Computed values

H/Si(111) (H-capped everywhere but the reacting site), band of the Si-Ge stretch of GeH3 bonded to Si (mixed with the motion of the slab's own bonds; one mode per cell) at the reacting site after the step GeH4(g) → GeH3* + H* (at two neighbouring top atoms (bare Si and bare Si)), 1.2 nm² cell by r2SCAN+rVV10 (remark: not checked against measurements; this method's intensities are noisy on Si and Ge, and weak ones by twofold or more; the product may have lower forms; less sure, as it couples to atoms that were held) => IR band intensity per simulation cell (electric field along the surface normal) 0.1 km/mol